With r2SCAN+U, we obtain for Na₆FeF₈ [Immm] a formation energy of -2.88 eV/atom.

With DFT-r2SCAN, we obtain for PbSi₇P₁₀ [P1] a formation energy of -0.17 eV/atom.

Calculations on Nb₃Ru₄Zn [I4/mmm] with DFT-r2SCAN yield a formation energy of -0.36 eV/atom.

With DFT-r2SCAN, we obtain for Mg₂CuAl [P4mm] a formation energy of -0.05 eV/atom.

With DFT-r2SCAN, we obtain for NiPd₄Pt₄ [I4/mmm] a formation energy of -0.04 eV/atom.

With r2SCAN+rVV10, we obtain for Tl₃YSn₂Se₆ [C2/m] a formation energy of -0.82 eV/atom.

Calculations on Tl₄AgZn₃F₁₂ [Im3̄m] with DFT-r2SCAN yield a formation energy of -2.15 eV/atom.

With DFT-r2SCAN, we obtain for half-Heusler TiPdSn a formation energy of -0.64 eV/atom.

Calculations on AgZnF5 [P21/c] with DFT-r2SCAN yield a formation energy of -1.72 eV/atom.

With DFT-r2SCAN, we obtain for KAuP2 [C2/c] a formation energy of -0.45 eV/atom.

Calculations on CrCl₃·6H₂O [R3̄c] with r2SCAN+U+rVV10 yield a formation energy of -1.18 eV/atom. Experimentally, CrCl3·6H2O (R-3c) has a formation enthalpy of -586.2 kcal/mol for Cr(H2O)6Cl3, or -1.155 eV/atom (298 K, violet form).

Calculations on BaPdPuO6 [P-31c] with DFT-r2SCAN yield a formation energy of -2.09 eV/atom.

With DFT-r2SCAN, we obtain for Y₃GaC [Imma] a formation energy of -0.61 eV/atom.

Calculations on BaAg₅S₄ [P1̄] with r2SCAN+rVV10 yield a formation energy of -0.48 eV/atom.

With DFT-r2SCAN, we obtain for Sc3HfIr12 [P4/mmm] a formation energy of -0.70 eV/atom.

With DFT-r2SCAN, we obtain for Nb₅Pd [Cmmm] a formation energy of -0.10 eV/atom.

Calculations on MnGaAl₂ [I4/mmm] with DFT-r2SCAN yield a formation energy of -0.18 eV/atom.

Calculations on KTl₂MnCl₆ [P1̄] with r2SCAN+U+rVV10 yield a formation energy of -1.42 eV/atom.

Calculations on Na₈As₂Te [Immm] with r2SCAN+rVV10 yield a formation energy of -0.68 eV/atom.

With DFT-r2SCAN, we obtain for Rb₂Cu₂Si₈O₁₉ [P2₁/m] a formation energy of -2.65 eV/atom.

With r2SCAN+rVV10, we obtain for C₁₆H₁₄N₄ [P1̄] a formation energy of -0.01 eV/atom.

With DFT-r2SCAN, we obtain for RaY₂Si₃O₁₀ [P2₁/m] a formation energy of -3.43 eV/atom.

With DFT-r2SCAN, we obtain for Rb₂BeSiO₄ [Fddd] a formation energy of -2.58 eV/atom.

Calculations on Hf₂MnRu [P4/mmm] with DFT-r2SCAN yield a formation energy of -0.42 eV/atom.